According to r2SCAN+rVV10, anatase TiO2 co-doped with 1 Y on Ti and 1 F on O sites per 8 formula units (lowest arrangement found, stress-free, space group Cm) (remark: not checked against measurements) has a mean bond length of Ti of 1.937 Å, an effective coordination number of Ti of 5.8, a mean bond length of Y of 2.220 Å and an effective coordination number of Y of 5.7.

According to r2SCAN+rVV10, anatase-type TiO2 with Ti-site co-doping by 1 Pb and 2 Ta per 8 formula units (lowest arrangement found, stress-free, space group P2) (remark: not checked against measurements) has a mean bond length of Ti of 1.917 Å, a shortest bond of Ti of 1.746 Å, an effective coordination number of Ti of 5.3, a largest displacement of Ti from its ideal site of 0.29 Å, a mean bond length of Ta of 1.972 Å and a shortest bond of Ta of 1.896 Å.

At the r2SCAN+rVV10 level, (Dy, Ta) co-doped rutile TiO2 with 1 Dy and 1 Ta on Ti sites in 8 formula units (lowest arrangement found, stress-free, space group Cm) (remark: not checked against measurements) shows a mean bond length of Ti of 1.943 Å, a shortest bond of Ti of 1.820 Å, an effective coordination number of Ti of 5.5, a largest displacement of Ti from its ideal site of 0.28 Å, a mean bond length of Dy of 2.194 Å and a shortest bond of Dy of 2.162 Å.

At the r2SCAN+rVV10 level, TiO2:Sc (rutile, 2 Sc_Ti + 1 V_O in 8 f.u.) (lowest arrangement found, (101) film clamped to the lattice of RuO2, space group P1) (remark: not checked against measurements) shows a mean bond length of Ti of 1.901 Å, a shortest bond of Ti of 1.758 Å, an effective coordination number of Ti of 5.2, a largest displacement of Ti from its ideal site of 0.39 Å, a mean bond length of Sc of 2.080 Å and a shortest bond of Sc of 2.041 Å.